At the PBEsol level, Sr2RuFeS6 (C2/m, monoclinic) shows an average distance from the S site to its 2 nearest neighbors of 2.347 angstrom.

At the r²SCAN level, CoAgRu6 (P2/m) shows an average distance from the Ru site to its 12 nearest neighbors of 2.682 angstrom.

According to SevenNet-l3i5 (machine-learned potential), UAu2 (Cmmm, orthorhombic) (+3% (001) biaxial strain, out-of-plane dimension fixed) has a strain energy Es of 31.29 meV per atom and a mean biaxial stress (tension positive) of 7.253 GPa.

At the PBEsol level, GdNbO4 (C2/c, monoclinic) (ε_[010] = +1%, uniaxial) (remark: doubtful) shows a conduction-band effective mass of 3.20 m_0.

At the PBEsol level, HfZr2CrC4 (P1, triclinic) (P1 ordered phase) shows a formation energy of -0.5 eV per atom.

At the PBEsol+SOC level, GdSc2ZnN (P4/mmm, tetragonal) (at p = 2.5 GPa) shows a total magnetic moment per atom of 1.5 μB per atom.

At the OFR2 level, GeSiC (I-4m2) (+3% biaxial strain in the (001) plane) shows a DOS near EF (about ±0.2 eV) of 0.048 states/eV per atom.

According to HSE06, La3BiSe2 (P-3m1, trigonal) (at p = 0.5 GPa) has a calculated electronic band gap of 0.0 eV.